DFT results

| Crystal | Symmetry | System | Functional | Remark | Substitution energy [eV] |
|---|---|---|---|---|---|
| NaGeSbO5 | C2/c | S substituting for O (site 2 of 3), 1 in 20 | DFT (PBEsol) | - | 2.96 |
| NbTi<sub>4</sub>HfN<sub>6</sub> | Pm, monoclinic | Pb at the Ti position (Pb<sub>Ti</sub>) (site 4 of 4), substituted fraction x = 1/8 | DFT (PBEsol) | - | 8.24 |
| HgCd<sub>7</sub>S<sub>6</sub>Te<sub>2</sub> | P3m1, trigonal | P at the S position (P<sub>S</sub>) (site 1 of 6), substituted fraction x = 1/18 | r²SCAN+SOC | doubtful: it includes the strain energy of another functional's geometry | 2.22 |
| HgZn3S4 | P-43m | In substituting for Hg, 1 in 4 | WC | doubtful: it includes the strain energy of another functional's geometry | 0.21 |